Computed values

titanium trialuminide (space group I4/mmm, #139), argon interstitial defect (Ar_i), Ar takes a site of Al and pushes that atom out, under 1 bar of Ar, if no compound forms | r²SCAN (remark: not checked against measurements; the lowest interstitial has a host atom off its site, which may take a high barrier to reach; in the undisturbed crystal it would dissolve less, bind to vacancies much more strongly and perhaps move faster) | log10 of the argon solubility (atoms per host atom) at 100 °C: -120.0 | log10 of the argon solubility (atoms per host atom) at 400 °C: -69.3 | log10 of the argon solubility (atoms per host atom) at 800 °C: -45.8